With DD-PBE0 on HSE06 geometries, we obtain for the La-Y pair (La_{Zr}–Y_{Hf}) in ordered Hf₀.₅Zr₀.₅O₂ (#7) (polar orthorhombic phase, Hf and Zr in alternate (001) planes, charge -1, spin 1/2, about C1 symmetry, nucleus: Y with 7 O at 2.19 to 2.31 Å, part of the defect, 4.5 Å from the atom with the most spin) (remark: this charge is never the stable one) a net spin on the atom (in its Voronoi cell) of 0.000 electrons.
With r2SCAN on HSE06 geometries, we obtain for the Ti-F pair (Ti_{Hf}–Fᵢ) in baddeleyite-type HfO₂ (charge -2, spin 1/2, about C1 symmetry, nucleus: Hf with 7 O at 2.01 to 2.32 Å, 3.72 Å from the atom with the most spin) a net spin on the atom (in its Voronoi cell) of 0.006 electrons.
Calculations on the Mg-F pair (Mg_{Si}–Fᵢ) in 4H-SiC (4H polytype, charge 0, spin 1/2, on the quasi-cubic site of Si, about Cs symmetry, nucleus: Si with 4 C at 1.86 to 1.93 Å and 1 Mg at 2.64 Å, 1.86 Å from the atom with the most spin) with hybrid DFT (HSE06) yield a net spin on the atom (in its Voronoi cell) of 0.011 electrons, a net s spin on the atom (in its PAW sphere) of -0.003 electrons, a net p spin on the atom (in its PAW sphere) of -0.007 electrons and a net d spin on the atom (in its PAW sphere) of 0.014 electrons.
With PBEsol on HSE06 geometries, we obtain for the Hf-S pair (Hf_{Si}–S_{O}) in alpha-quartz SiO₂ (charge +3, spin 1/2, about C1 symmetry, nucleus: Si with 3 O at 1.59 Å and 1 S at 2.34 Å, 2.34 Å from the atom with the most spin) a net spin on the atom (in its Voronoi cell) of 0.002 electrons.